Computed values

r²SCAN molecular dynamics run on clean TiN(100) surface, one impact of a neutral 25 eV Ar atom, incident along the normal, aimed at a point 0.1 Å from the highest Ti atom, on a line that passes 0.10 Å from Ti 0.2 Å below the top and 0.10 Å from N 2.2 Å below the top, slab at 0 K, at the moment of the greatest force on the projectile (remark: one trajectory, not a mean) finished: projectile force F_proj = 54.1 eV/Å, distance from the impinging particle to its closest titanium neighbor = 1.53 Å, vertical distance of the projectile below the host's top atom (negative above it) = -1.18 Å, projectile kinetic energy = 2.54 eV
r²SCAN molecular dynamics run on clean Mo(110) surface, one impact of a neutral 5 eV F atom, 0 K slab, normal-incidence trajectory whose line lies 0.87 Å from one Mo at the top and 0.84 Å from another Mo 2.1 Å under the top, taken at the projectile's force maximum (remark: one trajectory, not a mean) finished: projectile force F_proj = 34.2 eV/Å, distance from the impinging particle to its closest molybdenum neighbor = 1.46 Å, vertical distance of the projectile below the host's top atom (negative above it) = -1.14 Å, projectile kinetic energy = 2.86 eV